| formula | space group | system | functional | remark | Fermi surface area summed over both spins [Å⁻²] | mean Fermi velocity [×10⁵ m/s] | density of states at the Fermi level [states/(eV atom)] |
|---|---|---|---|---|---|---|---|
| SnNi3 | Pmmn | a < b setting | GGA-PBEsol | not checked against measurements | 30.4 | 4.17 | 0.587 |
| Pt2MgCa2 | Immm | - | TASK | not checked against measurements | 20.9 | 8.19 | 0.381 |
| L12 AgPt3 | - | - | GGA-PBEsol | not checked against measurements | 45.3 | 5.99 | 0.883 |
| RuLu | Pm-3m | - | r²SCAN | not checked against measurements | 43.5 | 7.70 | 0.763 |
| NiLuC2 | Amm2 | - | HSE | not checked against measurements; the lattice has imaginary phonons at 295 K in one or more functionals | 14.1 | 6.68 | 0.152 |
| D019 Al3Y | P63/mmc | - | HSE | not checked against measurements | 17.1 | 7.86 | 0.291 |
| B2 CdAu | Pm-3m | - | GGA-PBEsol | not checked against measurements; the lattice has imaginary phonons at 295 K in one or more functionals | 33.5 | 15.3 | 0.249 |
| Zr2Si | I4/mcm | - | r²SCAN | not checked against measurements | 15.9 | 4.98 | 0.438 |
| Heusler Cu2HfAl | Fm-3m | - | GGA-PBEsol | not checked against measurements | 26.3 | 7.71 | 0.305 |
| fcc Al | - | - | HSE | not checked against measurements | 58.8 | 17.9 | 0.350 |
| CaZn5 | P6/mmm | - | r²SCAN | not checked against measurements | 25.5 | 9.72 | 0.307 |
| rutile IrO2 | - | - | r2SCAN with spin–orbit coupling | not checked against measurements | 21.2 | 3.16 | 0.464 |
| RuSb | Pnma | - | TASK | not checked against measurements | 24.9 | 3.89 | 0.942 |
| Ir3LuB2 | P6/mmm | - | r²SCAN | not checked against measurements; the lattice has imaginary phonons at 295 K in one or more functionals | 19.6 | 6.16 | 0.291 |
| AlB2-type NbB2 | P6/mmm | - | LAK | not checked against measurements | 51.2 | 9.34 | 0.330 |
| PtLi | P-6m2 | - | r2SCAN with spin–orbit coupling | not checked against measurements | 28.8 | 9.04 | 0.285 |
| Ir3Hf | Pm-3m | - | TASK | not checked against measurements | 36.3 | 6.65 | 0.611 |
| NaCl-type SnAs | - | - | TASK | not checked against measurements | 31.2 | 15.9 | 0.291 |
| Al3Ru2 | I4/mmm | - | r²SCAN | not checked against measurements | 18.0 | 6.71 | 0.233 |
| CsCl-type AlOs | - | - | TASK | not checked against measurements | 54.8 | 8.89 | 0.591 |
| ZrNi2Si2 | I4/mmm | - | LAK | not checked against measurements | 31.3 | 5.54 | 0.519 |
| MnP-type PdSi | Pnma | - | GGA-PBEsol | not checked against measurements | 22.2 | 8.06 | 0.257 |
| AlAu | P2_1/m | - | TASK | not checked against measurements | 22.3 | 12.7 | 0.198 |
| B2 AlNi | - | - | HSE | not checked against measurements | 42.1 | 10.5 | 0.295 |
| PtLi2 | P6/mmm | - | r²SCAN | not checked against measurements; the lattice has imaginary phonons at 295 K in one or more functionals | 23.0 | 9.67 | 0.218 |
| Ta2Si | I4/mcm | - | LAK | not checked against measurements | 19.0 | 4.86 | 0.443 |
| Pd2CaP2 | I4/mmm | - | RPBE | not checked against measurements | 22.6 | 6.51 | 0.381 |
| delta-TaN | - | - | RPBE | not checked against measurements; the lattice has imaginary phonons at 295 K in one or more functionals | 64.7 | 10.8 | 0.414 |
| Heusler Ga2RhLi | - | - | HSE | not checked against measurements | 37.2 | 11.2 | 0.288 |
| rock salt LuS | Fm-3m | - | GGA-PBEsol | not checked against measurements | 33.6 | 10.3 | 0.410 |
| AuIn2 | Fm-3m | - | HSE | not checked against measurements | 27.9 | 14.2 | 0.303 |
| A15 Mo3Ge | - | - | LAK | not checked against measurements | 32.6 | 6.64 | 0.468 |